Au1 Ca2 N1 [Fm-3m], under 10 GPa pressure by GW (G0W0 from PBE) → computed energy gap 0.60 eV